{"formula": "SrHg2In2", "sg": "I4/mmm", "xc": "DFT (r2SCAN)", "density [g/cm³]": 8.75, "energy above competing phases [meV/atom]": -9, "cohesive energy [eV/atom]": 1.93, "states at Fermi level [per eV per atom]": 0.38}
{"formula": "K4GeSi2Te6", "sg": "C2", "xc": "DFT (r2SCAN)", "density [g/cm³]": 3.83, "energy above competing phases [meV/atom]": 22, "cohesive energy [eV/atom]": 3.05}
{"formula": "HfZrNi", "sg": "Fmmm", "xc": "DFT (r2SCAN)", "density [g/cm³]": 10.10, "energy above competing phases [meV/atom]": 19, "cohesive energy [eV/atom]": 5.88, "states at Fermi level [per eV per atom]": 0.76}
{"formula": "MgRh6BeP3", "sg": "P-6m2", "xc": "DFT (r2SCAN)", "density [g/cm³]": 8.41, "energy above competing phases [meV/atom]": 74, "cohesive energy [eV/atom]": 5.13, "states at Fermi level [per eV per atom]": 0.39}
{"formula": "Li4PCl", "sg": "I41/a", "xc": "DFT (r2SCAN)", "density [g/cm³]": 1.47, "energy above competing phases [meV/atom]": 60, "cohesive energy [eV/atom]": 3.00}
{"formula": "CaPdSb", "sg": "Pnma", "xc": "r2SCAN+rVV10", "density [g/cm³]": 6.65, "energy above competing phases [meV/atom]": -58, "cohesive energy [eV/atom]": 4.17, "states at Fermi level [per eV per atom]": 0.44}
{"formula": "Hg2HfCl6", "sg": "I-4", "xc": "r2SCAN+rVV10", "density [g/cm³]": 4.64, "energy above competing phases [meV/atom]": 69, "cohesive energy [eV/atom]": 3.25}
{"formula": "Hg2SCN", "sg": "C2/m", "xc": "r2SCAN+D4", "density [g/cm³]": 7.02}
{"formula": "MoAlP", "sg": "I4mm", "xc": "DFT (r2SCAN)", "density [g/cm³]": 6.15, "cohesive energy [eV/atom]": 4.72, "states at Fermi level [per eV per atom]": 0.082}
{"formula": "germanium(II) bromide (GeBr2)", "sg": "R-3m", "xc": "r2SCAN+D4", "density [g/cm³]": 4.32, "energy above competing phases [meV/atom]": 28}
{"formula": "RbTlI6", "sg": "Pmn21", "xc": "r2SCAN+rVV10", "density [g/cm³]": 5.31, "energy above competing phases [meV/atom]": 2, "cohesive energy [eV/atom]": 2.13}
{"formula": "LuTiN2", "sg": "R-3m", "xc": "DFT (r2SCAN)", "density [g/cm³]": 9.34, "energy above competing phases [meV/atom]": 78, "cohesive energy [eV/atom]": 6.58, "states at Fermi level [per eV per atom]": 0.34}
{"formula": "BaPd2P2", "sg": "I4/mmm", "xc": "r2SCAN+rVV10", "density [g/cm³]": 7.31, "energy above competing phases [meV/atom]": 63, "cohesive energy [eV/atom]": 4.48, "states at Fermi level [per eV per atom]": 0.38}
{"formula": "Ir3Be2Si", "sg": "P-3m1", "xc": "DFT (PBEsol)", "density [g/cm³]": 15.12, "states at Fermi level [per eV per atom]": 0.15}
{"formula": "Ti2NbH2", "sg": "I4/mmm", "xc": "DFT (r2SCAN)", "density [g/cm³]": 5.64, "energy above competing phases [meV/atom]": 99, "cohesive energy [eV/atom]": 4.33, "states at Fermi level [per eV per atom]": 0.98}
{"formula": "Ga2Si4O11", "sg": "P-1", "xc": "DFT (r2SCAN)", "density [g/cm³]": 3.72, "cohesive energy [eV/atom]": 5.94}
{"formula": "Na2LaI5", "sg": "C2/m", "xc": "DFT (r2SCAN)", "density [g/cm³]": 3.91, "cohesive energy [eV/atom]": 3.15}
{"formula": "Pt2Al3Si", "sg": "Pn-3m", "xc": "r2SCAN+rVV10", "density [g/cm³]": 8.34, "energy above competing phases [meV/atom]": 12, "cohesive energy [eV/atom]": 5.58, "states at Fermi level [per eV per atom]": 0.31}
{"formula": "niobium diarsenide (NbAs2)", "sg": "C2/m", "xc": "r2SCAN+rVV10", "density [g/cm³]": 7.44, "energy above competing phases [meV/atom]": -90, "cohesive energy [eV/atom]": 4.93, "states at Fermi level [per eV per atom]": 0.07, "experiment": "density = 7.41 g/cm³ (monoclinic)"}
{"formula": "MgIrAl2", "sg": "P42/mnm", "xc": "DFT (PBE)", "density [g/cm³]": 6.15, "energy above competing phases [meV/atom]": 31, "cohesive energy [eV/atom]": 4.49, "states at Fermi level [per eV per atom]": 0.31}
{"formula": "Na3RhSi", "sg": "P4/nmm", "xc": "DFT (r2SCAN)", "density [g/cm³]": 2.56, "energy above competing phases [meV/atom]": 12, "cohesive energy [eV/atom]": 3.01, "states at Fermi level [per eV per atom]": 0.33}
{"formula": "Tl2Ba3I8", "sg": "C2", "xc": "r2SCAN+rVV10", "density [g/cm³]": 5.45, "cohesive energy [eV/atom]": 3.41}
{"formula": "TaBeAl3C4", "sg": "P-3m1", "xc": "DFT (r2SCAN)", "density [g/cm³]": 5.47, "energy above competing phases [meV/atom]": 157, "cohesive energy [eV/atom]": 6.06, "states at Fermi level [per eV per atom]": 0.20}
{"formula": "AgBiTi2O6", "sg": "R3", "xc": "DFT (r2SCAN)", "density [g/cm³]": 7.07, "energy above competing phases [meV/atom]": 52, "cohesive energy [eV/atom]": 5.47}